Calculated properties

Mg3GeTe4 [I-42m]
functional: r2SCAN+rVV10
elastic constant C<sub>11</sub>: 43.5 GPa
elastic constant C<sub>12</sub>: 33.2 GPa
elastic constant C<sub>13</sub>: 33.2 GPa
elastic constant C<sub>33</sub>: 44.3 GPa
elastic constant C<sub>44</sub>: -0.5 GPa
elastic constant C<sub>66</sub>: 6.4 GPa

Y<sub>4</sub>IrSe<sub>3</sub> [Cmmm]
functional: DFT-r2SCAN
elastic constant C<sub>11</sub>: 112 GPa
elastic constant C<sub>12</sub>: 33.9 GPa
elastic constant C<sub>13</sub>: 65.6 GPa
elastic constant C<sub>22</sub>: 142 GPa
elastic constant C<sub>23</sub>: 31.3 GPa
elastic constant C<sub>33</sub>: 128 GPa

BiInS<sub>3</sub> [P2<sub>1</sub>/m]
functional: r2SCAN+rVV10
mean Bader charge on bismuth atoms: 1.36 e
mean Bader charge on indium atoms: 1.42 e
mean Bader charge on sulfur atoms: -0.93 e

Ba<sub>3</sub>Ga<sub>2</sub>Al<sub>4</sub> [P-6m2]
functional: DFT-r2SCAN
plasma energy ħω_p: 1.67 eV
square root of the mean-square Fermi velocity: 2.67 ×10⁵ m/s
ρ·λ: 56.2 ×10⁻¹⁶ Ω m²
ω<sub>p</sub>,min: 0.56 eV
maximum Drude plasma frequency: 2.01 eV
ρ × λ (best axis): 39.9 ×10⁻¹⁶ Ω m²